Crystal  Symmetry  Case  Method  Density of states within about 0.4 eV of the Fermi level [states/eV per atom]
TaSi2 (tantalum disilicide)  Pnma  on the lattice of MoSi2  optB88-vdW  0.475